DFT results

We ran PBEsol on rescaled r2SCAN geometries on a freestanding nanowire (growth direction [100], diameter 0.78 nm) of orthorhombic TiSi₂ in Cmcm, orthorhombic (12 atoms per repeat, as Ti4Si8) (remark: this method missed its lab check on elements' work functions) and found that its work function is 4.11 eV.